First-principles data

Ga–As oxidation by H<sub>2</sub>O<sub>2</sub>(aq) in GaAs modeled as the Ga(OH)<sub>2</sub>(H<sub>2</sub>O)-AsH<sub>2</sub> cluster, 1 further explicit water, etchant at 1 mol/L, an alternative to the lowest path found, multistep oxidation | ωB97M-V/SMD//B3LYP-D4 (remark: this method missed its lab check; rough, as a constrained structure stands in for a saddle; probably too high, as this functional overestimates saddles with a long O-O bond; the metal has fewer neighbors than in many solids, so may react far more easily than its film; the metal may hold too few waters; ωB97M-V's barriers on metals are below measured ones) | free energy of activation ΔG<sub>act</sub> (25 °C, max. rise from reactants or any prior minimum): 119.7 kJ mol⁻¹
substrate-free HfO<sub>2</sub> film 6 cation layers thick, cut parallel to the (001) plane of the monoclinic P21/c crystal, adsorbate: O as peroxide, atoms added per face per cell: 1, cell area: 26 Å² | PBEsol on r2SCAN+rVV10 geometries (remark: not checked against measurements) | surface formation energy (mean of both faces, relative to the crystal and free O2 at 0 K): 1.68 J/m2 | formation energy relative to monoclinic P21/c bulk and gas-phase O<sub>2</sub> at 0 K: 460.4 meV per cation | energy to add oxygen from O<sub>2</sub> to the adsorbate-free film as peroxide, per added atom (negative if downhill): -0.034 eV | absolute vacuum-level difference between the two surfaces: 0.00 eV
Ge–H bond cleavage by F⁻ in the germanium cluster model Ge(GeH<sub>3</sub>)F<sub>2</sub>–H in aqueous solution, 1 M etchant, 3 more waters treated explicitly, associative channel | LC-ωPBE-D3(BJ)/SMD//B3LYP-D4 (remark: this method missed its lab check; no saddle was found, so a constrained structure stands in for it; in ωB97M-V/SMD it lies below a neighboring minimum, so is no barrier from that side) | first transition-state free energy referenced to the reactants at infinite separation (germanium–fluorine bond formation, 25 °C): 35.4 kJ mol⁻¹
amorphous SiOCN with 11% H (modelled as Si40O40N18C10H14), one N2 molecule, at one cell's bottleneck, in a ring of 11 Si, 2 C, 2 N and 7 O atoms, centred 2.24 Å from the nearest atom of the undisturbed glass, closest contact N to H 2.41 Å | r2SCAN on r2SCAN+rVV10 geometries (remark: not checked against measurements; the glass is a bond-switching model; for the intact gas, which may also react with the glass) | overall permeation barrier along the optimal minimum-energy path (MEP) through the glass, referenced to the isolated gas species: 0.40 eV | E<sub>a</sub> for diffusion (highest transition state on the easiest route through the glass vs. the most stable site): 0.48 eV
α-cristobalite SiO<sub>2</sub>(101) with 4.9 Q³ silanols/nm², Hf atom (in C8H21HfN2; bonded to H and 2 N, and to 2 O of the surface) of the adsorbed product of the step O-Hf(NEt2)3* → O-HfH(NEt2)2* + EtN=CHMe (earlier: Hf(NEt2)4 binds at O-H and loses NEt2 as HNEt2), 0.61 nm⁻² coverage | PBEsol ΔSCF on r2SCAN+rVV10 geometries (remark: its lab check passed, but had no case like this; its calibration, in a metal, may not carry over; the product may have lower forms; less sure for a transition metal in a compound) | BE(Hf 4f7/2) relative to E<sub>vac</sub> of the surface prior to adsorption (single-line experimental calibration): 20.58 eV
clean W(110), tris(dimethylamino)silane adsorbed, in-plane cell area 1.13 nm², pressure of the gas 10 Pa | transition-state theory on rev-vdW-DF2//r2SCAN+rVV10 (remark: this method missed its lab check on desorption) | log10 of the fractional coverage of physisorbed or chemisorbed intact molecules in equilibrium with the gas at 250 °C, not counting reactions: -0.2
gaseous GaMe2(NMe3), name: dimethyl(trimethylamine)gallium | ωB97M-V without VV10//ωB97X-D3(BJ) (remark: not checked against measurements) | electronic contribution to the mean static polarizability: 17.5 Å³
thermal ALD of Mo on Mo(110) using Mo(CH<sub>2</sub>CHCHCH<sub>2</sub>)<sub>3</sub> and N<sub>2</sub>H<sub>4</sub>, doses: 10 Pa for 2 s then 100 Pa for 10 s, with 5 s purges | a mean-field microkinetic model on rev-vdW-DF2 (worse than guessing on published processes) (remark: this model missed its lab check; the precursor already loosens a ligand as it lands; the model has no sink for the precursor's carbon, so any that stays limits growth; saturation is unsure, as dense layers rebuild the surface; no growth of Mo, with solid C favoured; that may be false, as this functional puts deposition too far uphill; not yet steady) | net growth per cycle of molybdenum at a deposition temperature of 300 °C: 0.00 atoms/nm²
gas-phase dissociative ionization e⁻ + LaCl3(SMe2) → LaCl3 + Me2S⁺ + 2 e⁻ | B2GP-PLYP-D3(BJ)//ωB97X-D3(BJ) (remark: not checked against measurements) | thermochemical threshold E<sub>th</sub>(0 K): 9.76 eV
MgO (space group Fm-3m), Zn on Mg's site | DD-RSH-CAM | no-phonon line energy for electron trapping by the defect in charge state +1: 7.39 eV | relaxation energy E<sub>rel</sub> (electron capture, initial charge +1): 1.38 eV | mean phonon energy ħω for electron capture at q = +1: 66 meV | Huang–Rhys factor (lower bound) for electron capture in the +1 charge state: 21.0 | classical nonradiative multiphonon (NMP) barrier for electron capture in charge state +1: 6.54 eV | luminescence band maximum for radiative capture of an electron by the defect with charge +1: 6.01 eV
As dangling bond (backed by one As, one Ga and one In) with added H near the interface of Al2O3 on As-terminated In0.5Ga0.5As(001), interface 2: In<sub>0.5</sub>Ga<sub>0.5</sub>As(001)/Al<sub>2</sub>O<sub>3</sub>, lower In<sub>0.5</sub>Ga<sub>0.5</sub>As face, As termination, 1.3 Å into In<sub>0.5</sub>Ga<sub>0.5</sub>As | r²SCAN (remark: one site in one model; a lower structure may be missing; not checked against measurements) | H binding energy E<sub>b</sub> (free-atom reference, E<sub>F</sub> at the In<sub>0.5</sub>Ga<sub>0.5</sub>As VBM, positive = bound): 2.62 eV | H binding energy E<sub>b</sub> (free-atom reference, positive if bound, E<sub>F</sub> at In<sub>0.5</sub>Ga<sub>0.5</sub>As midgap): 2.52 eV | energy released on binding a free H atom with the Fermi level at the bottom of the In<sub>0.5</sub>Ga<sub>0.5</sub>As conduction band: 2.43 eV
non-crystalline In-Zn oxide of metal composition In:Zn = 5:1, O atom (bonded to 4 In; 3.10 Å from the defect) at an O vacancy holding two H (charge +2; as one H on metal and a hydroxyl; the missing O was bonded to 4 In and 1 Zn; nearest metals Zn at 2.0 Å, In at 2.3 Å, In at 2.6 Å, In at 2.7 Å and In at 2.8 Å) | LAK on r2SCAN geometries (remark: such values missed their lab check; a learned potential made the glass) | NQCC C_Q for ¹⁷O: -3.98 MHz
pseudomorphic Os on Pt(110) | r2SCAN+rVV10 (remark: this method missed its lab check on wetting; the program warned about an electronic state; the slab's magnetism may be an artefact) | energy per atom to add ML 2, referenced to strain-free bulk metal: 0.09 eV | energy per atom to add ML 3, referenced to strain-free bulk metal: 0.24 eV
two-atom system of uncharged Xe and Os in free space, lowest-energy electronic solution found, vs. two non-interacting atoms | scalar-relativistic MP2 (remark: not checked against measurements; lacks spin-orbit coupling, which matters here; less sure, as one determinant describes the pair poorly) | pair potential V(r) at r = 2.2 Å: 2.381 eV
hydroxylated bixbyite-phase Y<sub>2</sub>O<sub>3</sub>(111) with 3.1 × 10¹⁴ bridging OH per cm², band of the O-H stretch of OH bonded to three Y (6 modes per cell), A<sub>cell</sub> = 1.9 nm² | r2SCAN+rVV10 | mean bond distance of the stretching bonds: 0.961 Å | Cartesian IFC between the bonded atoms in the bond direction: 50.1 eV/Å²
the gas-phase reaction TeH(SiMe3) → TeH + SiMe3 | a collision-limit estimate on ωB97M-V//PBE0-D3(BJ) (remark: not checked against measurements; spin-orbit coupling is treated only roughly) | upper limit of log10 k∞ (k∞ in s⁻¹) at 200 °C: -14.2 | upper limit of log10 k∞ (k∞ in s⁻¹) at 300 °C: -8.8 | upper limit of log10 k∞ (k∞ in s⁻¹) at 400 °C: -5.0
aqueous conversion of [PbCl(H2O)3]⁺ (distorted seesaw, singlet) to [PbCl(H2O)4]⁺ (square pyramidal, singlet), H₂O(l) used to balance the equation | PBE0-D3(BJ)/SMD//B3LYP-D4 with no outer waters (remark: not checked against measurements) | change in standard Gibbs free energy at 25 °C: 6.5 kJ mol⁻¹
amorphous InGaZnO4 (cooled at 3 K/ps), O atom (bonded to 3 In and 1 Ga at 1.80 to 2.38 Å), defect-free, quenched sample 3 | r2SCAN with semicore states (remark: such values missed their lab check; a learned potential made the glass) | NQCC C_Q for ¹⁷O: -3.24 MHz
an O vacancy in amorphous In-Ga-Zn oxide (In:Ga:Zn = 1:3:6), 154-atom sample no. 2, Fermi level at the conduction band minimum, against ½O2 | HISS (remark: a learned potential made the glass; not checked against measurements) | formation energy at the most stable site in charge state 0: 3.02 eV
gaseous AuI2, name: gold diiodide | r2SCAN-D4//ωB97X-D3(BJ) (remark: not checked against measurements; includes a large, rough spin-orbit shift) | electron affinity E(optimized neutral) − E(optimized anion): 3.70 eV
exit-channel complex of the gas-phase ReF<sub>6</sub> + H → ReF<sub>5</sub> + HF abstraction, spin triplet | PW6B95-D3(BJ)//ωB97X-D3(BJ) (ωB97X-V for some structures) (remark: not checked against measurements; strong spin-orbit coupling is left out) | ΔH(298 K) relative to separated reactants: -234.7 kJ mol⁻¹
beta-silicon nitride, hydrogen interstitial defect, net charge +1 e | PBEsol | d<sub>NN</sub>(H–N): 1.11 Å | H–N stretching force constant for the nearest N atom: 14.6 eV/Å² | separation of hydrogen from its 2nd nearest neighbouring nitrogen atom: 1.58 Å | bond-stretching force constant between hydrogen and its 2nd closest nitrogen atom: -2.7 eV/Å² | d(H–Si) for the 3 closest Si atoms: 2.22 Å | radial force constant k<sub>r</sub> between H and each of its 3 nearest Si neighbours: 3.2 eV/Å²
gas-phase ion-pair formation e⁻ + SiEt(NMe2) → SiEt⁺ + NMe2⁻ + e⁻ | CCSD(T)//ωB97X-D3(BJ) (remark: not checked against measurements) | thermochemical threshold E<sub>th</sub>(0 K): 10.37 eV
sublimation reaction 2 CdCl<sub>2</sub>(s) → Cd<sub>2</sub>Cl<sub>4</sub>(g), layered structure, space group R-3m, 1 formula unit per primitive cell | rev-vdW-DF2 (remark: this method missed its lab check on differences between like compounds; this functional's sublimation energies depend on the pseudopotentials) | vibrationless sublimation energy Δ<sub>sub</sub>E at 0 K: 245.7 kJ mol⁻¹ | sublimation enthalpy ΔH<sub>sub</sub> at 298 K: 241.0 kJ mol⁻¹
zirconium oxide (space group No. 137), tetragonal structure, in tension along [001], other stresses relaxed | r²SCAN (remark: past the first instability in r2SCAN) | true tensile stress at 20% strain: 17.8 GPa | true tensile stress at 22.5% strain: 17.1 GPa
non-crystalline Ga-Zn oxide of metal composition Ga:Zn = 5:1, Ga atom (bonded to 5 O; 3.82 Å from the defect) at interstitial H (charge -1; as a hydroxyl; nearest metals Ga at 2.4 Å, Ga at 2.4 Å, Zn at 2.9 Å, Ga at 2.9 Å and Ga at 3.3 Å) | r²SCAN (remark: such values missed their lab check; a learned potential made the glass; metals trap two of the electrons, and in HSE06 such forms are almost never as stable as charge +1) | C_Q (e²qQ/h) of ⁷¹Ga: 10.3 MHz | quadrupolar asymmetry parameter η<sub>Q</sub>: 0.18
amorphous In-Ga oxide (In:Ga = 1:1), O atom (neighbours Ga at 1.80 Å (which has 4 O), Ga at 2.08 Å (5 O), In at 2.14 Å (4 O); 3.62 Å from the defect) at an O vacancy holding one H (charge 0; as H on metal; the missing O was bonded to 2 In and 1 Ga; nearest metals Ga at 1.8 Å, In at 2.3 Å, In at 2.6 Å, In at 3.7 Å and In at 3.7 Å) | HSE06 on r2SCAN geometries (remark: a learned potential made the glass; it may ionize in a larger cell; this form is never the stable one in HSE06) | s-channel spin population in the atom's projector augmented-wave sphere: 0.011 electrons | atomic p spin population (PAW sphere): 0.070 electrons
hydroxylated α-Al2O3(0001), with 15.3 bridging OH per nm², Hf atom (in HfI3; bonded to 3 I, and to 3 O of the surface) of the adsorbed product of the step O-H* + HfI4 → O-HfI3* + HI, coverage 0.73 per nm² | r2SCAN+rVV10 (remark: the product may have lower forms) | shortest Hf–I bond length: 2.79 Å | longest Hf–I bond length: 2.91 Å | d<sub>min</sub>(Hf_ads–O_surf): 1.95 Å | maximum bond length r<sub>max</sub>(Hf–O_surf): 2.25 Å | height above the topmost non-hydrogen atom of the adsorbate-free surface: 1.5 Å
reaction AlH2(EtCp)* → AlH2* + (EtCp)* on Al/Ni-terminated NiAl(110) | optB88-vdW//rev-vdW-DF2 (remark: this method puts whole depositions too far uphill) | energy change of the surface reaction, each species adsorbed on its own: 0.46 eV
beta-gallia (space group No. 12), substitutional chlorine impurity at the oxygen site, 3-coordinated O site shared by two Ga octahedra, 1×10²⁰ defects per cm³ with charge +1, phonon scattering by electrons and holes omitted, within the RTA at 300 K | PBEsol (partly with r2SCAN force constants) + T-matrix and Boltzmann transport (remark: the same calculation in r2SCAN missed its lab check on dopants that give free carriers; the defect's scattering is probably a little low) | phonon frequency f_50 at 50% of the accumulated κ<sub>ph</sub>: 2.1 THz | mean free path below which phonons carry 50% of the heat: 78 nm
VN (space group P-6m2), Ru migration by the vacancy mechanism, on N's site, paired with a vacancy of N | r²SCAN (remark: not checked against measurements; the host rearranges differently round the pair and the lone vacancy) | E<sub>b</sub>(solute–vacancy), with E<sub>b</sub> > 0 for attraction: 1.54 eV
non-crystalline In-Zn oxide of metal composition In:Zn = 1:3, O atom (bonded to 2 In and 2 Zn at 1.95 to 2.08 Å), quenched structure 3, no defects | r²SCAN (remark: such values missed their lab check; a learned potential made the glass) | NQCC C_Q for ¹⁷O: 3.53 MHz | quadrupolar asymmetry parameter η<sub>Q</sub>: 0.59